| Compound | System | Method | Remark | Base-10 logarithm of the per-site net rate in s⁻¹ at 150 °C, assuming no competing reactions | Base-10 logarithm of the per-site net rate in s⁻¹ at 250 °C, assuming no competing reactions | Base-10 logarithm of the per-site net rate in s⁻¹ at 350 °C, assuming no competing reactions |
|---|---|---|---|---|---|---|
| clean Ru(0001) surface | reaction Hf(NO3)4 → HfN4O12* (with its ring open) at a full inhibitor layer of acetic acid (bound by AcOH → C2H3O2* + ½ H2; 7.6 per nm²), less one molecule per cell,, 1.57 nm² cell, gas at 10 Pa | transition-state theory on optB88-vdW//r²SCAN+rVV10 | not checked against measurements; from a constrained structure, not a true saddle; the adsorbed precursor is ionized, so this holds only at about one per cell; the top may be a constrained point on the way into the layer; with estimated vibrations | 2.5 | 1.7 | 1.2 |